First-principles data

magnesium tantalate in C2/m
functional: hybrid DFT (HSE06)
remark: doubtful: it includes the strain energy of another functional's geometry
formation energy: -2.92 eV/atom

AlGa4P3Sb2 in Cm
functional: DFT (r2SCAN)
formation energy: -0.39 eV/atom